compound & space group & case & observed & method & theoretical smallest direct gap [eV] \\
\hline
ZrO2 & P42/nmc & +3% shear strain between [100] and [001] & ZrO2 (tetragonal, P42/nmc): smallest direct gap 5.87 eV (film, nanostructure, 5 nm layers in Al2O3 nanolaminate, Al2O3 absorption subtracted, optical transmission and reflection) & AM05 & 4.109 \\
Rb4ClBr3 & Pm-3m & -2.4% uniaxial strain along [110] & - & DD-RSH-CAM & 7.859 \\
Sb2SnSe5 & P1 & -0.8% biaxial strain in the (001) plane & - & rev-vdW-DF2 & 1.339 \\
InF & I4/mmm & - & - & HSE & 2.464 \\